First-principles data

Cu2Zn0.875Mg0.125SiS4 (space group Pmn21), random alloy
functional: r²SCAN
formation energy per atom: -0.70 eV per atom

Cu$_{2}$ZnSi$_{0.5}$Ge$_{0.5}$Te$_{4}$ (space group I$\bar{4}$2m), randomly mixed alloy
functional: HSE06
theoretical band gap: 0.65 eV